Simulation summary

At the rMS-RPBEl level, orthorhombic ZrNb2Ti3Ge2Si (Amm2, No. 38) (-1.2% (010) biaxial strain) shows a density of states within about 0.2 eV of the Fermi level of 0.340 states/eV per atom.

According to WC, Ba2AuP (R3m) (remark: doubtful: it includes the strain energy of another functional's geometry) has a formation energy of -0.80 eV per atom.

At the MGGAC level, cubic TaRh (Pm-3m, No. 221) shows a density of states within about 0.2 eV of the Fermi level of 1.404 states/eV per atom and a mean Fermi velocity of 4.415 10⁵ m/s.

At the PBEsol level, monoclinic TiSi3O8 (P2/m, No. 10) (+1.5% (001) biaxial strain) shows a hole mass (harmonic mean over directions) of 1.500 m_e, an energy relative to the unstrained cell of 5.611 meV/atom and a mean in-plane stress, positive in tension of 7.144 GPa.

At the optB86b-vdW level, orthorhombic MnRu (Imma, No. 74) (at the lattice parameters of VRu) shows a density of states within about 0.2 eV of the Fermi level of 1.107 states/eV per atom, a mean Fermi velocity of 2.925 10⁵ m/s, a spin polarisation near the Fermi level of 35.67 % and a largest spin moment on one atom of 2.943 μB.

At the WC level, Ta2W3Ni (C2) (at 8 GPa) shows a density of states within about 0.2 eV of the Fermi level of 0.882 states/eV per atom.

At the MACE-MPA-0 (machine-learned potential) level, MgTaRuPt (F-43m) (remark: doubtful: the cell is unstable against strain in DFT) shows an elastic constant C11 of 193.1 GPa, an elastic constant C12 of 205.5 GPa and an elastic constant C44 of 93.97 GPa.

At the PBEsol level, tetragonal LaAu4Sn3 (P4/mmm, No. 123) shows a lowest optical phonon at the zone centre (negative if imaginary) of -44.89 cm⁻¹.

At the r2SCAN level, Cu3NiTe4 (P-43m) shows a density of states within about 0.2 eV of the Fermi level of 0.633 states/eV per atom.

At the TPSS level, monoclinic AsTe2 (C2/m, No. 12) shows a calculated band gap of 0.16 eV.

According to r2SCAN+D3(BJ), monoclinic ordered TaTe1.75S0.25 (Pm, No. 6) (+1.5% (001) biaxial strain) has a longest distance from Ta to its first shell of neighbours of 2.829 Å and a strain normal to the (001) plane of -0.888 %.

According to PBEsol, CaCu2O3 (Pmmn) (-3% uniaxial strain along [100]) has a density of states within about 0.4 eV of the Fermi level of 0.286 states/eV per atom, an energy relative to the unstrained cell of 5.360 meV/atom and a uniaxial stress, positive in tension of -4.457 GPa.